Task: estimate the LDA result for Y4Co4Si3Ge [I4mm] (remark: doubtful: it includes the strain energy of another functional's geometry).
Answer: formation energy -0.81 eV/atom

Q: What does r²SCAN give for SrPbHgO2ICl [No. 8]?
A: The formation energy is -1.63 eV/atom.

Task: estimate the SCAN+rVV10 result for BaSr4O5 [No. 12] (remark: doubtful: it includes the strain energy of another functional's geometry).
Answer: formation energy -3.03 eV/atom

Task: estimate the LDA result for chalcopyrite MgSiN2.
Answer: formation energy -1.49 eV/atom

Task: estimate the PET-OMAD-S (machine-learned potential) result for MoZn2Al [No. 123].
Answer: formation energy -0.12 eV/atom

Q: What does LAK give for BaOsRuO6 [P312] (remark: doubtful: it includes the strain energy of another functional's geometry)?
A: The formation energy is -1.71 eV/atom.

Task: estimate the GGA-PBEsol result for CdCuSi [No. 216].
Answer: formation energy 0.23 eV/atom

Q: What does r²SCAN+D3(BJ)-ATM give for Sr2ZrTiO6 [No. 6]?
A: The formation energy is -3.42 eV/atom.